Crystal  Space group  System  Theory  Remark  Result  measured
CsCl-type ruthenium monosilicide  -  -  r²SCAN+SOC  -  density of electronic states g(E) within roughly 0.4 eV on either side of the Fermi level 0.138 states/eV per atom  -
V2AlC  -  (11-20) film, about 7 Å thick (on the ordered crystal's own axes), with Si for the outermost Al  HISS  -  theoretical energy gap 0.0 eV  -
cubic GaNiIrMg  F-43m, cubic  nickel-site cobalt, on 1 of 8 sublattice sites  DFT-HSE06  doubtful: it includes the strain energy of another functional's geometry  ΔE_sub 0.6 eV  -
orthorhombic Ga2BAs2Sb  Imm2, orthorhombic  (100) surface, 9.7 Å thick film  HSEsol+SOC  doubtful: it includes the strain energy of another functional's geometry  surface energy σ 0.8 J m-2  -
Au4Fe  -  thin (101)-oriented layer, ~8 Å thick ({551} of the parent cubic lattice), outermost Au replaced by Hg  DFT-r2SCAN  -  theoretical energy gap 0.0 eV  -
tetragonal Bi2Y2Ba2S  I4/mmm, tetragonal  (100) surface, 5.2 Å thick film  DFT-r2SCAN  -  density of electronic states g(E) within roughly 0.2 eV on either side of the Fermi level 1.349 states/eV per atom  -
cubic IrMnTiGe  F-43m, cubic  -  PBEsol+DMFT  -  maximum long-time d-shell magnetic moment in the paramagnetic phase 0.077 μ_B; largest equal-time local magnetic moment of any d shell 1.776 μ_B  -
4H-cadmium dibromide  -  2D sheet, 2-layer-thick film  HSE06+D3  -  conduction band minimum below the vacuum level 3.8 eV  -
MgSn2O5  Cmc21  -  r²SCAN+rVV10  -  formation energy -2.1 eV atom⁻¹  -
hexagonal Al3Ga2PtSc3  P-62m, hexagonal  neutral antisite scandium on the aluminum sublattice, supercell size: 27 atoms  DFT-PBEsol  doubtful: the average over energy may be far from the value at the Fermi level itself, and can even change the other way  density of electronic states g(E) within roughly 0.4 eV on either side of the Fermi level 0.381 states/eV per atom  -
Sc2C  P-3m1  B substituting for C, 1 in 9  DFT-PBEsol  -  density of electronic states g(E) within roughly 0.4 eV on either side of the Fermi level 0.848 states/eV per atom  -
tetragonal Al5Ni4Rh  P4/mmm, tetragonal  -  DFT-PBEsol  -  lowest ω_opt(Γ) (< 0 if imaginary) 91.04 cm-1  -
rhombohedral AlPrH6  R-3m, rhombohedral  (11-20) surface, 9.4 Å thick film  DFT-PBEsol  -  maximum local spin moment 1.855 μ_B  -
NiAu7  Fm-3m  -  AM05  doubtful  density of electronic states g(E) within roughly 0.4 eV on either side of the Fermi level 0.525 states/eV per atom  -
tetragonal Mo2NbVO10  P4mm, tetragonal  neutral vacancy on the oxygen sublattice (next to 1 Nb), 28-atom supercell, elemental reference states  DFT-r2SCAN  -  E_form 5.5 eV  -
TiNb2  I4/mmm  (001) surface, 9.6 Å film  HSEsol  -  work function 3.8 eV  -
Ba2AgLiTe2F2  P-4m2  -  M05  -  theoretical energy gap 3.9 eV  -
rhombohedral SnScO2  R-3m, rhombohedral  (11-20) surface, 6.4 Å thick film  DFT-r2SCAN  -  conduction band minimum below the vacuum level 3.6 eV  -
cubic Pt4SeS3  Pm-3m, cubic  -  GFN1-xTB (tight binding)  -  atomic volume 17 Å³ per atom  -
monoclinic Pd2Ba2SeS3  Pm, monoclinic  -  evGW0@PBEsol  -  theoretical energy gap 0.9 eV  -
InSb-IV  Cmcm  Bi substituting for In (site 2 of 2), 1 in 12  DFT-PBEsol  -  ΔE_sub 0.3 eV  -
monoclinic AlCu2Ti  P2/m, monoclinic  neutral vacancy on the titanium sublattice, supercell size: 36 atoms  DFT-PBEsol  -  density of electronic states g(E) within roughly 0.4 eV on either side of the Fermi level 0.746 states/eV per atom  -
Y5Rh2Pt  Fmmm  -  rev-vdW-DF2  -  density of electronic states g(E) within roughly 0.4 eV on either side of the Fermi level 0.858 states/eV per atom  -
rhombohedral In8Se7S  R3m, rhombohedral  -  r²SCAN+D3(BJ)  -  atomic volume 29 Å³ per atom  -
GdCu2Ge2  I4/mmm  (100) surface, 6.0 Å film  r²SCAN+SOC  -  density of electronic states g(E) within roughly 0.2 eV on either side of the Fermi level 0.479 states/eV per atom; maximum local spin moment 6.943 μ_B; largest orbital moment magnitude on any atom 0.009 μ_B  -
monoclinic In2AgTe3I  Cm, monoclinic  -  DFT-HSE06  -  theoretical smallest direct gap 1.258 eV  -
cubic CoMoSi  F-43m, cubic  (110) surface, 5.8 Å thick film  DFT (LDA)  -  density of electronic states g(E) within roughly 0.2 eV on either side of the Fermi level 0.632 states/eV per atom; maximum local spin moment 0.002 μ_B  -
Ga5As3Se3  Pmm2  Sn substituting for Ga (next to 3 As and 1 Se), 1 in 30  DFT-r2SCAN  -  theoretical maximum gap around the Fermi energy 0.778 eV; theoretical HOMO-LUMO gap 0.000 eV  undoped Ga2.5As1.5Se1.5 (alloy, sphalerite, F-43m): band gap = 1.6 eV (conductivity and Hall vs temperature)
CdZn4SeTe4  Cm  neutral Zn vacancy (site 1 of 4), 30-atom cell  DFT (LDA)  -  theoretical maximum gap around the Fermi energy 0.307 eV; theoretical HOMO-LUMO gap 0.000 eV  -
trigonal Rh3Ge2  P-3m1, trigonal  germanium-site aluminum, on 1 of 12 sublattice sites  DFT-r2SCAN  -  ΔE_sub -0.6 eV  -
tetragonal TiP (titanium(III) phosphide)  I41md, tetragonal  -  DFT-r2SCAN  -  lattice parameter a 3.305 angstrom; unit-cell parameter c 11.46 angstrom; ρ 4.186 g/cm³; avg. NN distance rNN 2.511 angstrom; Ti–neighbour distance averaged over the 6 closest atoms 2.525 angstrom  TiP (P63/mmc): density = 4.27 g/cm³ (X-ray)
B19 AuTi  -  (100) surface, 18.4 Å thick film  DFT-r2SCAN  -  surface energy σ 1.6 J m-2  -